First-principles data

With optB88-vdW, we obtain for a neutral vacant Sb site (VSb) (next to 1 Ga and 3 In) in monoclinic GaIn3P2Sb2 (Pm) (32-atom cell, from the pure elements) (remark: doubtful: it includes the strain energy of another functional's geometry) a formation energy of 0.46 eV.
With DFT-PBEsol, we obtain for a (100) slab of Al2SrZn2 (about 8 Å thick (on the ordered crystal's own axes), with Ga for the outermost Al) a mean distance to the nearest neighbour of 2.683 Å, a height between the outermost atoms of 6.432 Å and a distance from a replaced site to the nearest atom of the rest of the film of 2.531 Å.
With SG4, we obtain for rhombohedral BaGeNi2 (R-3m) a density of states within about 0.4 eV of the Fermi level of 0.716 states/eV per atom.
With DFT-PBEsol, we obtain for the orthorhombic Ag2BaGeS4(001) surface (I222) (4.0 Å film) a calculated smallest direct gap of 2.022 eV.